First-principles data

[r2SCAN ΔSCF on r2SCAN+rVV10 geometries] hydroxylated monoclinic HfO2(-111), with 2.3 terminal OH and 2.3 bridging OH per nm², Cl atom (bonded to Hf, and to Hf of the surface) of intact adsorbed HfCp2Cl2, coverage 0.76 per nm² (remark: its lab check passed, but had no case like this): Cl 2p3/2 core-level binding energy (CLBE, from the surface's pre-adsorption vacuum level, aligned to one measured peak) = 203.42 eV
[r2SCAN+rVV10] clean W(110), surface W atom (bonded to 10 W, and to N of the adsorbate; 0.1 Å above the adsorbate-free surface's top heavy atom; one of 3 alike) beside intact adsorbed benzotriazole, coverage = 0.88/nm2: minimum bond distance r_min(W–W) = 2.67 angstrom, max. W-W bond distance = 3.18 angstrom, r(W_surf–N_ads) = 2.20 angstrom
[r2SCAN molecular dynamics] rearranged form of amorphous InGaZnO4 with OH, then modified (added HF: 3.4 per nm²), recoil ejection of Zn from the surface, kick along the outward normal to the Zn atom, which has 3 Zn-O and 1 Zn-F bonds to the surface and lies 1.29 Å below the highest atom, 1.16 nm² cell at 0 K, one trajectory after a recoil of 10.38 eV, the departing fragment being the kicked atoms with any ligands that hung on them, less any that have broken away (remark: may be off, as the trajectory didn't conserve energy well; a learned potential made the glass): peak binding force on the escaping fragment = 5.66 eV/Å, vertical rise of the escaping fragment at the force maximum = 2.49 angstrom
[HISS] gallium(III) antimonide (GaSb), antimony monovacancy, μ_tot(q = 0) = 1 μB, μ_tot(q = -1) = 0 μB (remark: one charge is never the lowest (negative U); the same atoms are lower as another defect; this method missed its lab check): (0/1-) CTL above the VBM = 0.64 eV, (0/1-) CTL below the CBM = 0.44 eV
[HSE06] InAlP2 [P-4m2], Pt on Al's site (remark: spin-orbit coupling matters here, and is left out; less sure for a partly filled d or f shell): (1+/0) CTL above the VBM = 0.41 eV, (1+/0) CTL below the CBM = 1.86 eV, (0/1-) CTL above the VBM = 0.89 eV, (0/1-) CTL below the CBM = 1.38 eV, (1-/2-) CTL above the VBM = 1.81 eV, (1-/2-) CTL below the CBM = 0.46 eV
[r2SCAN] vanadium disilicide (VSi₂) [P6₂22], diffusion of interstitial helium, He surrounded by 1 V and 2 Si at the rate-determining saddle point for three-dimensional diffusion: lower local-mode energy ħω_⊥ of helium transverse to the path (frozen host) = 75 meV, higher He vibrational frequency ħω normal to the jump path in a rigid host lattice = 122 meV
[r2SCAN+rVV10] t-phase Hf₀.₅Zr₀.₅O₂ (space group P42/nmc) with 9.38 cation% Ga and 9.38 cation% P, unstressed, disorder represented by a single Hf₁₃Zr₁₃Ga₃P₃O₆₄ quasirandom cell (remark: the tetragonal cell is distorted, and is tetragonal only on average): mean atomic charge of Ga from Bader analysis = 2.02 e, mean atomic charge of Hf from Bader analysis = 2.73 e, mean atomic charge of Zr from Bader analysis = 2.69 e, mean atomic charge of P from Bader analysis = 3.88 e, mean atomic charge of O from Bader analysis = -1.38 e
[r2SCAN+rVV10] amorphous Si₃N₄ substrate covered with NH₂ at 4.3 per nm² and NH at 4.3 per nm², etch step (*N)2(*NH)Si(OH) + H2O(g) → (*N)2Si(OH)2···*NH2 (H2O adding across the Si-N back bond (to *NH)), reactive Si (initial bond lengths to O, N, N, N of 1.64, 1.71, 1.79, 1.86 Å), 1.16 nm² supercell (remark: not checked against measurements; its edge-sharing tetrahedra may be unusually reactive; one patch of a glass that a learned potential made; one site of one small amorphous model; other bonds change too; the surface is metastable, as it has a lower form): reaction energy from separated reactants to product = -1.20 eV
[ωB97M-V/SMD//B3LYP-D4 with no outer waters] [WO₂(C₂H₂O₃)(OH)₂]2- (solvent: water), distorted octahedral, singlet, ligand bound by 1 alcohol O and 1 carboxyl O; ligand, in any protonation state: glycolate: HOMO eigenvalue = -9.445 eV, LUMO level (possibly a diffuse orbital) = 1.030 eV, continuum solvation energy = -844.8 kJ/mol, dipole moment (origin at the center of mass) = 7.37 D
[DD-PBE0 on HSE06 geometries] monoclinic zirconium oxide [P2₁/c], defect pair of a gallium dopant on a zirconium site and a germanium dopant on a zirconium site, charge 0, spin 1/2, about C1 symmetry, nucleus: Ga with 4 O at 1.89 to 1.94 Å, part of the defect, 2.46 Å from the atom with the most spin (remark: a lower, rearranged state exists; the isotropic part lacks core polarization): isotropic hf interaction constant a of ⁶⁹Ga = -65.0 MHz, anisotropic part (A∥ − a_iso)/2 of the ⁶⁹Ga hyperfine interaction = -1.63 MHz
[DLPNO-CCSD(T)/CBS//B3LYP-D4 plus ωB97M-V/SMD solvation] Si-O bond breaking by F⁻(aq) in SiO₂ modeled as a SiF₃-OSiH₃ cluster, A-type (associative) path, +1 explicit H2O, 1 M etchant (remark: this method missed its lab check; with so few waters the separated reactants lie too high, so the etchant seems too reactive): reactant-complex free energy at 25 °C, referenced to the free reactants = 27.3 kJ/mol, G_rel of the 1st intermediate (adduct, T = 25 °C, referenced to separated reactants) = -46.8 kJ/mol, Gibbs energy change from the separated reactants to transition state 2 (formation of the Si–F bond accompanied by hydrogen transfer) at 25 °C = 26.7 kJ/mol, Gibbs energy ΔG of the 2nd intermediate (addition complex) relative to the infinitely separated reactants at 25 °C = -54.0 kJ/mol, Gibbs energy ΔG of transition state 3 (hydrogen transfer step) with respect to infinitely separated reactants at 25 °C = 10.4 kJ/mol, Gibbs energy of the third reaction intermediate (adduct) minus the summed Gibbs energies of the individual reactants at 25 °C = -29.9 kJ/mol
[PBEsol ΔSCF on r2SCAN+rVV10 geometries] hydroxylated wurtzite ZnO(101̄0) (OH_t 3.0 nm⁻², OH_br 3.0 nm⁻², H₂O 3.0 nm⁻²), N atom (in C6H18HfN3; bonded to 2 C and Hf; one of 3 alike) of the adsorbed product of the step O-H* + Hf(NMe2)4 → O-Hf(NMe2)3* + HNMe2, coverage = 0.75/nm2 (remark: not checked against measurements; the product may have lower forms): N 1s core-level shift with respect to N bound to 2 C and Hf in gas-phase Hf(NMe2)4 = -1.07 eV